Calculations on one impact of a neutral 25 eV Ar atom on H-saturated Si(111) (one H per top Si) after 7.8 nm⁻² of exchange, Br replacing H (impinging along the normal, aimed 0.1 Å from the highest Si, with the line 0.10 Å from an Br atom 2.2 Å over the top and 0.10 Å from an Si atom in the top level, surface at 0 K, at maximum projectile force) with RPBE on r2SCAN geometries (remark: not checked against measurements; one trajectory, not a mean) yield a PE vs. resting slab + distant projectile of 17.95 eV.